Q: What does HSE06-D3(BJ)//r2SCAN+rVV10 give for the etch step *SH + *SH → *S + H2S(g) (H2S forming from SH and a neighbouring SH; once the site has reacted with 2 HBr) on zb-ZnS(110), bare (1.22 nm² cell) (remark: not checked against measurements; a better way to the gas may need less)?
A: The desorption energy of the gaseous product is 1.06 eV.

Task: estimate the LC-ωPBE-D3(BJ)/SMD//B3LYP-D4 result for the Zn(OH)(H2O)2-OSn(OH)3 cluster (model of an In-, Ga-, Zn- or Sn-based oxide such as IGZO or ITO) undergoing Zn-O bond cleavage by oxalic acid in aqueous solution (3 further explicit waters, etchant at 1 mol/L, a path on which the metal first binds the new group) (remark: this method missed its lab check; includes the metal's uptake of water; the metal may hold too few waters; forms with a further bridge, which can be much lower, were left out).
Answer: Gibbs energy of the first transition state relative to the separated reactants (Zn-O forms, 25 °C) -129.2 kJ/mol, Gibbs energy of the second transition state relative to the separated reactants (Zn-O forms, 25 °C) -137.3 kJ/mol, Gibbs energy of the second intermediate relative to the separated reactants (with the bond whole and a new group other than water on the metal, 25 °C) -146.6 kJ/mol and Gibbs energy of the third transition state relative to the separated reactants (Zn-O breaks, 25 °C) -133.4 kJ/mol

Task: estimate the DFT (r2SCAN) result for an O atom (bonded to 3 In and 1 Zn; to 3 In without the defect; 3.60 Å from the defect) at an O vacancy (charge +2; the missing O was bonded to 3 In; nearest metals In at 1.9 Å, In at 2.1 Å, In at 3.0 Å, In at 3.6 Å and In at 3.7 Å) in amorphous In-Zn oxide (In:Zn = 5:1) (remark: such values missed their lab check; a learned potential made the glass; includes a lasting rearrangement of the glass).
Answer: quadrupole coupling C_Q of ¹⁷O 5.58 MHz and field-gradient asymmetry η 0.81

Task: estimate the LAK on r2SCAN geometries result for an In atom (bonded to 5 O; 3.62 Å from the defect) at an O vacancy with one H 2.9 Å away (charge -1; as H on metal; the missing O was bonded to 1 In, 1 Ga and 2 Zn; the metals nearest to the vacant site are Ga at 1.7 Å, In at 1.9 Å, Zn at 2.2 Å, Zn at 2.3 Å and In at 3.6 Å) in amorphous phase of In-Ga-Zn-O with 3:2:1 cation stoichiometry (remark: such values missed their lab check, which had only other elements; a learned potential made the glass; it may ionize in a larger cell; metals trap two of the electrons, and in HSE06 such forms are almost never as stable as charge +1).
Answer: quadrupole coupling C_Q of ¹¹⁵In -196 MHz